Calculated properties

With TASK on r2SCAN geometries, we obtain for Sb-substituted GaAs (F-43m, 1.56% Sb occupancy on the As site, 3.4×10²⁰ cm⁻³) (periodic dopants in charge state q = 0, undoped lattice parameters from r2SCAN, w/o SOC) (remark: not checked against measurements) a shift of the valence band edge on doping (aligned at the host's cores) of 0.027 eV, a spectral weight kept by the valence band edge of 98 %, a share of the valence band edge on Sb of 3.5 %, a shift of the conduction band edge on doping (aligned at the host's cores) of 0.014 eV, a spectral weight kept by the conduction band edge of 97 % and a share of the conduction band edge on Sb of 0.3 %.

Calculations on a Si vacancy near the SiO2/4H-SiC interface on the polar faces (model 4) (site bound to 4 C in 4H-SiC, 6.4 Å from interface 2, where its (000-1) carbon face meets SiO2) with HSE06 (remark: one site in one model; this method missed its lab check) yield a transition level above valence band of 4H-SiC (-1/-2) of 2.45 eV, a transition level below conduction band of 4H-SiC (-1/-2) of 0.68 eV, a transition level above valence band of amorphous SiO2 (-1/-2) of 4.99 eV, a transition level below conduction band of amorphous SiO2 (-1/-2) of 2.48 eV, a transition level above valence band of 4H-SiC (-2/-3) of 2.81 eV and a transition level below conduction band of 4H-SiC (-2/-3) of 0.32 eV.

Calculations on a nitrogen–titanium defect pair (N_O–Ti_Hf) in hafnium(IV) oxide [Pca21, orthorhombic] (defect charge +1, O site with CN = 3, C1 point symmetry) with PBEsol at r2SCAN's lattice yield a bond length N-O (at the defect) of 1.486 Å.

With transition-state theory on r2SCAN+rVV10, we obtain for a single Cu adatom on Co(0001) with a quarter monolayer of C (remark: not checked against measurements; the added element's arrangement is assumed; the prefactor is assumed, and may be tenfold off) a rate per path of hopping in the easiest direction (25 °C) of 16 s⁻¹, a rate per path of hopping in the easiest direction (100 °C) of 4400 s⁻¹, a rate per path of hopping in the easiest direction (250 °C) of 2.7e+06 s⁻¹ and a rate per path of hopping in the easiest direction (400 °C) of 1e+08 s⁻¹.

With RPBE//r2SCAN+rVV10, we obtain for the etch step *TiF + *O + HF(g) + H2O(g) → *TiF-F + *O-H + H2O(g), where F is shared with Ti (HF splitting its H-F bond over TiF and O, with H2O as the proton's relay) on fluorinated TiO2 anatase (101), 5.2 terminal and 5.2 bridging F atoms per nm² (at a site with one Ti that starts bonded to O at 1.86, O at 1.93, O at 1.93, O at 1.96, O at 2.00 and F at 1.98 Å, 1.16 nm² cell) (remark: not checked against measurements) a co-adsorption energy of both molecules before reaction (negative if bound) of -0.17 eV and a reaction energy (from the separated reactants to the separated products) of 1.29 eV.

With LC-ωPBE-D3(BJ)/SMD//B3LYP-D4, we obtain for aq. H2O2 oxidation of GeH2(SiH3)-SiH3 (Ge-Si bond, SiGe cluster model) (6 additional explicit water molecules, 1 M etchant, stepwise oxidation) (remark: this method missed its lab check) a Gibbs energy of the product complex relative to the separated reactants (25 °C) of -387.1 kJ/mol.

With r2SCAN, we obtain for wz-ZnO alloyed with S at an anion fraction of 4.17% (Zn48O46S2 cell at zero stress, uniform ferroelectric switching through the h-BN-like structure) (remark: the same calculation in r2SCAN+rVV10 missed its lab check; real films switch at far lower fields) an intrinsic coercive field from the path's steepest slope (forward) of 21.5 MV/cm and an intrinsic coercive field from the path's steepest slope (backward) of 21.6 MV/cm.

With LAK on r2SCAN geometries, we obtain for an O atom (bonded to 3 Ga at 1.82 to 1.93 Å) (the highest in coupling of 3 such) in glassy Ga2O3 (undefected host, quenched structure no. 5) (remark: such values missed their lab check; a learned potential made the glass) a quadrupole coupling C_Q of ¹⁷O of 5.78 MHz.

Calculations on the band of the Si-O stretch of OH bonded to Hf and Si (one mode per cell) at the reacting site after the step O-HfCl3* + HCOOH → O-HfCl2(O2CH)* + HCl (earlier: HfCl4 binds at O-H and loses Cl as HCl) on α-cristobalite SiO2(101) slab bearing 4.9 single silanols (≡Si-OH) per square nanometer of surface (A_cell = 1.6 nm²) with PBEsol (remark: not checked against measurements; another conformer than in r2SCAN+rVV10; the product may have lower forms; rough, from few k-points) yield an infrared intensity (per cell, summed over both in-plane directions) of 230 km/mol.

With PBE0-D3(BJ)//ωB97X-D3(BJ), we obtain for the reactant complex of the gas-phase ligand exchange ReCl5 + Al(CH3)3 → Re(CH3)Cl4 + Al(CH3)2Cl (triplet) (remark: not checked against measurements; strong spin-orbit coupling is left out) an enthalpy at 298 K relative to the separated reactants of -36.2 kJ/mol.

With r2SCAN, we obtain for the 14 non-hydroxyl O atoms (those within 4 Å of the defect) at interstitial H (charge -1; as a hydroxyl; nearest metals Ga at 2.3 Å, Ga at 2.4 Å, Ga at 2.6 Å, Ga at 2.7 Å and Zn at 3.1 Å) in amorphous Ga-Zn-O with Ga:Zn = 5:1 (remark: not checked against measurements; a learned potential made the glass; metals trap two of the electrons; without the cell's charged background, about 0.2 eV higher per unit of positive charge) a mean initial-state O 1s binding-energy shift (relative to the same atoms without the defect) of -0.03 eV.

With r2SCAN on HSE06 geometries, we obtain for Ge on La's site next to interstitial O in hexagonal La2O3 [P-3m1] (charge +2, spin 1/2, about C1 symmetry, nucleus: O with 1 O at 1.32 Å and 3 La at 2.58 to 3.27 Å, part of the defect and with the most spin) (remark: in a test radical the isotropic part was over 25% off the all-electron value) an isotropic ¹⁷O hyperfine coupling a of -68.2 MHz and an axial ¹⁷O hyperfine coupling b (A∥ = a + 2b) of -89.2 MHz.

Calculations on Os on Zn's site in wurtzite ZnO [P63mc] (in its lowest form at each charge) with DD-r2SCAN (remark: not checked against measurements) yield a relaxation volume (charge +3, Fermi level at the valence band top) of 16.9 Å³, a relaxation volume (charge +3, Fermi level at the conduction band bottom) of 24.3 Å³, a slope of the formation energy with tensile biaxial strain in the (001) plane (charge +3, Fermi level at the valence band top) of -266 meV/%, a slope of the formation energy with tensile strain under uniaxial stress along [100] (charge +3, Fermi level at the valence band top, minimum over orientations) of -74 meV/% and a slope of the formation energy with tensile strain under uniaxial stress along [100] (charge +3, Fermi level at the valence band top, maximum over orientations) of -70 meV/%.

Calculations on Al–N bond breaking in AlF2(H2O)-NHAl(OH)2(H2O) (AlN model cluster) by H2O2(aq) with its O–O bond retained (1 M etchant, 3 more waters treated explicitly, bond from the metal to the incoming group forms first) with r2SCAN-D4/SMD//B3LYP-D4 (remark: this method missed its lab check; the metal has fewer neighbors than in many solids, so may react far more easily than its film; the metal may hold too few waters; ωB97M-V's barriers on metals are below measured ones; forms with a further bridge, which can be much lower, were left out) yield a Gibbs energy barrier at 25 °C (largest rise from the reactants or any minimum reached first) of 58.8 kJ/mol and a log10 of the Eyring rate per bond in s⁻¹ (25 °C, 1 mol/L of etchant) of 2.5.

Calculations on cobalt interstitial in amorphous HfAl2O5 (q = 0, mean over supercells) with r2SCAN (remark: not checked against measurements; a learned potential made the glass; charge or spin leaves the guest in some cells; an electronic state is unsure) yield a barrier to migrate 10 Å from its lowest site of 2.38 eV.

With BEEF-vdW on rev-vdW-DF2 geometries, we obtain for an ordered monolayer of the sulfonic acid C18H38O3S (R-SO3H → RSO3* + H*, R = octadecyl, H* on a surface anion) on bare monoclinic ZrO2(001) (3.73 molecules per nm², 1 per cell) (remark: this kind of calculation missed its lab check; such changes were mostly too negative; the surface may rebuild to a lower form) a change in work function on coating (the step in the vacuum level, with no band bending) of -0.85 eV.

With DD-r2SCAN, we obtain for a chlorine–hydrogen defect pair (Cl_C–H_i) in 4H-carborundum (C_h site, net magnetic moment 0 μB when the charge is 0 and 1 μB when it is -1) (remark: a lower electronic state was found; depends on the cell's size; such values missed their lab check) a relaxation energy (charge 0, from the geometry of charge -1) of 0.69 eV, a Huang Rhys factor (charge 0, from the geometry of charge -1) of 12, an effective phonon energy (charge 0, along the 0/-1 configuration coordinate) of 53 meV, a relaxation energy (charge -1, from the geometry of charge 0) of 0.59 eV, a Huang Rhys factor (charge -1, from the geometry of charge 0) of 11 and an effective phonon energy (charge -1, along the 0/-1 configuration coordinate) of 48 meV.

With DD-RSH-CAM, we obtain for bismuth on the sulfur site (Bi_S) in 1T-hafnium(IV) sulfide [P-3m1, trigonal] (remark: a charge may not be stable; this method missed its lab check on levels) an emission width at 300 K (hole capture at charge -1) of 0.34 eV.

With r2SCAN+rVV10 on r2SCAN geometries, we obtain for one impact of a neutral 25 eV Ar atom on Si(111) functionalized with OH at one per top Si atom (incident along the normal, aimed at a point 0.1 Å from the highest Si atom, on a line that passes 0.70 Å from H 2.1 Å above the top and 0.18 Å from O 1.7 Å above the top, slab at 0 K, at the moment of the greatest force on the projectile) (remark: not checked against measurements; one trajectory, not a mean) a potential energy (relative to the slab at rest and the projectile far away) of 10.90 eV.

With PBEsol on r2SCAN geometries, we obtain for osmium diffusion via vacancies in Ni2Al3 [P-3m1, trigonal] (substitutional on the Ni site, paired with a Ni vacancy, chemical potentials limited by the elemental phases or spontaneous vacancy formation, competing compounds neglected) (remark: the same calculation in r2SCAN missed its lab check; diffusion in real samples may be far faster) an activation energy of diffusion with equilibrium vacancies (Ni-rich) of 4.86 eV and an activation energy of diffusion with equilibrium vacancies (Al-rich) of 3.30 eV.

With G0W0@ωB97X-D3(BJ)//ωB97X-D3(BJ), we obtain for gaseous CdO (name: cadmium monoxide) (remark: not checked against measurements; spin-contaminated) a binding energy of occupied level 8 (counted from the highest, with levels of like energy grouped) of 18.7 eV, a binding energy of occupied level 9 (counted from the highest, with levels of like energy grouped) of 26.4 eV and a binding energy of occupied level 10 (counted from the highest, with levels of like energy grouped) of 28.0 eV.

With RPBE, we obtain for In grain-boundary diffusion in the (11-21)[1-100] symmetric tilt GB of HCP Ru (remark: the same calculation in r2SCAN missed its lab check) a migration barrier of the pair of substitutional In and a vacancy on Ru sites (along [1-100]) of 1.76 eV and a migration barrier of the pair of substitutional In and a vacancy on Ru sites (along [11-2-6]) of 1.78 eV.

With r2SCAN+rVV10, we obtain for the band of the rock of CH3 bonded to N (mixed with the antisymmetric deformation of CH3 bonded to N; the highest in wavenumber of 4 such; 2 modes per cell) at the reacting site after the step N-H* + Hf(NMe2)4 → N-Hf(NMe2)3* + HNMe2 on a-Si3N4 surface model with NH2 and NH terminations (areal densities of 4.3 and 4.3 nm⁻², respectively) (A_cell = 1.2 nm²) (remark: not checked against measurements; one small patch, and a learned potential made the glass; the product may have lower forms) an infrared intensity (per cell, field normal to the surface) of 20 km/mol.

Calculations on the aqueous reaction Si(OH)3-OH + H3O⁺ (acid hydrolysis of the Si-O bond) (explicit solvation by 6 further H2O, 1 mol dm⁻³ etchant, by an associative mechanism) with ωB97M-V/C-PCM//B3LYP-D4 (remark: this method missed its lab check; probably too high, as the hydronium must stay beside the bond) yield a Gibbs energy of the reactant complex relative to the separated reactants (25 °C) of 17.3 kJ/mol, a Gibbs energy of the first intermediate relative to the separated reactants (adduct, 25 °C) of 62.9 kJ/mol, a Gibbs energy of the second intermediate relative to the separated reactants (adduct, 25 °C) of 62.5 kJ/mol, a Gibbs energy of the third transition state relative to the separated reactants (Si-O breaks, 25 °C) of 60.7 kJ/mol and a Gibbs energy of the product complex relative to the separated reactants (25 °C) of 21.0 kJ/mol.

Calculations on tantalum on the hafnium site (Ta_Hf) in ordered Hf0.5Zr0.5O2 [Pc, monoclinic] (M_tot = 2 μ_B at q = -1, M_tot = 1 μ_B at q = -2) with r2SCAN (remark: one charge is never the lowest (negative U); such energies were too low in their lab check) yield a vertical photoionization energy (electron release from charge -2) of 1.56 eV.

With rev-vdW-DF2, we obtain for the band of the Ge-P stretch of PH2 bonded to Ge (one mode per cell) at the reacting site after the step PH3(g) → PH2* + H* (at two bonded surface atoms (bare Ge and bare Ge)) on otherwise hydrogen-covered germanium (110) face (A_cell = 1.4 nm²) (remark: not checked against measurements; the product may have lower forms) an infrared intensity (per cell, field normal to the surface) of 0.8 km/mol.

Calculations on the reaction Ir(cod)(Cp)* + O* → Ir(cod)* + cyclo[CH(O)CHCHCHCH]* on Ir(211) (cod: 1,5-cyclooctadiene) with harmonic transition-state theory on optB88-vdW//rev-vdW-DF2 (remark: the same calculation in rev-vdW-DF2 missed its lab check on barriers; an adsorbate's ring lies on the surface, and has nearly left its metal; the saddle is only one stage's, and another may be higher; the barrier may be far too high, as the path may not begin at the reactant's lowest pose; DFT didn't follow the whole path) yield a log10 of the forward rate constant in s⁻¹ (200 °C, per site at unit coverages) of -15.6, a log10 of the forward rate constant in s⁻¹ (300 °C, per site at unit coverages) of -10.8 and a log10 of the forward rate constant in s⁻¹ (400 °C, per site at unit coverages) of -7.4.

With transition-state theory with Eckart tunneling on CCSD(T)//ωB97X-D3(BJ), we obtain for the gas-phase oxidative addition PtCl2(CO)2 + H2S → PtH(SH)Cl2(CO)2 (remark: the same calculation in ωB97M-V missed its lab check on rates; may be far slower at low pressure; its basis overbinds saddles with such heavy atoms, so the barrier is probably too low) a log10 of the rate constant in cm³ molecule⁻¹ s⁻¹ (100 °C, high-pressure limit) of -34.9, a log10 of the rate constant in cm³ molecule⁻¹ s⁻¹ (200 °C, high-pressure limit) of -30.3, a log10 of the rate constant in cm³ molecule⁻¹ s⁻¹ (300 °C, high-pressure limit) of -27.3 and a log10 of the rate constant in cm³ molecule⁻¹ s⁻¹ (400 °C, high-pressure limit) of -25.2.

Calculations on the gas-phase dissociative ionization e⁻ + Cu(acac)(C2Me2) → Cu(acac) + MeC≡CMe⁺ + 2 e⁻ (C2Me2: 2-butyne, acac: acetylacetonato) with PBE0-D3(BJ)//ωB97X-D3(BJ) (remark: not checked against measurements) yield a thermochemical threshold energy at 0 K of 10.80 eV.

Calculations on tungsten interstitial in amorphous Si2N2O (charge state q = +1, lowest-energy site per supercell, averaged over supercells) with r2SCAN (remark: a learned potential made the glass; the guest binds to a flaw of the glass in some cells) yield a net spin moment of 2.3 μB.

Calculations on the etch step (*Si)Ge(OH)3 + H2O(g) + H2O(g) → *SiH + Ge(OH)4(g) + H2O(g) (H2O breaking the last Ge-Si back bond, with a second H2O as the proton's relay; once the site has reacted with 2 H2O) on (2×1)-reconstructed Si0.5Ge0.5(100) surface with each dimer atom terminated by one hydrogen atom (initial coordination shell of the reacting Ge: 3 O at 1.78, 1.79 and 1.80 Å plus 1 Si at 2.40 Å, scissile bond 2.40 Å, supercell area 1.22 nm²) with HSE06-D3(BJ)//r2SCAN+rVV10 (remark: not checked against measurements; may include the relief of strain in an etched pit; one random arrangement of the alloy) yield a reaction energy (from the separated reactants to the separated products) of 0.18 eV, a reaction energy (from the separated reactants to the adsorbed products, before desorption) of -0.79 eV and a desorption energy of both gaseous products of 0.97 eV.

With r2SCAN, we obtain for an O atom (bonded to 2 In and 1 Zn; 3.79 Å from the defect) at an O vacancy (charge +2; the missing O was bonded to 1 Ga and 2 Zn; nearest metals Zn at 2.1 Å, Ga at 2.1 Å, Zn at 2.9 Å, In at 2.9 Å and Ga at 3.1 Å) in amorphous InGaZnO4 (cooled at 3 K/ps) (remark: such values missed their lab check; a learned potential made the glass; includes a lasting rearrangement of the glass) a quadrupole coupling C_Q of ¹⁷O of 4.55 MHz and a field-gradient asymmetry η of 0.79.